First-principles data

| Formula | Case | Method | Remark | Average bond length for the stretching mode [Å] | Cartesian IFC between the bonded atoms in the bond direction [eV/Å²] |
|---|---|---|---|---|---|
| α-cristobalite SiO2(101) with 4.9 single silanols per nm² | band of the symmetric C-H stretch of CH3 bonded to O (2 modes per cell) at the reacting site after the step O-Hf(OMe)3* → O-HfH(OMe)2* + H2C=O (earlier: Hf(OMe)4 monomer binds at O-H and loses OMe as MeOH), 1.6 nm² cell | r²SCAN+rVV10 | the product may have lower forms | 1.094 | 29.4 |